Simulation summary

[HSE] an As vacancy near the interface of Al2O3 on As-terminated In0.5Ga0.5As(001), 6.8 Å into the In0.5Ga0.5As from interface 1, the upper As-terminated (001) face of In0.5Ga0.5As against Al2O3, at a site bonded to 2 Ga + 2 In (remark: one site in one model; a metastable level; this method missed its lab check): transition level above valence band of In0.5Ga0.5As (+3/+2) = 0.07 eV, transition level below conduction band of In0.5Ga0.5As (+3/+2) = 0.45 eV, transition level above valence band of amorphous Al2O3 (+3/+2) = 4.13 eV, transition level below conduction band of amorphous Al2O3 (+3/+2) = 1.31 eV